Simulation summary

Compound & Space group & System & Method & Remark & Result \\
\hline
LaLu$_{5}$IrTe$_{2}$ & Amm2 & - & PBEsol & - & heat of formation -0.78 eV/atom \\
Sc$_{2}$Pd$_{8}$Te & P4/mmm & Y incorporated on the Sc sublattice (YSc), 1 in 6 & HISS & - & DOS within ~0.4 eV of E$_{F}$ 0.200 states/eV per atom \\
Sc$_{3}$Pd$_{2}$ & P4/mbm & (100) face, 10.9 Å film & HSE12 & - & computed E$_{g}$ 0.00 eV \\
MgNiP & P63/mmc & B substituting for P, 1 in 8 & mBEEF & doubtful & substitution energy 1.93 eV \\